Computed values

Crystal  Space group  Functional  Atomic volume [Å^3/atom]
F4 Fr5 H1  I4/m  DFT-HSE06  31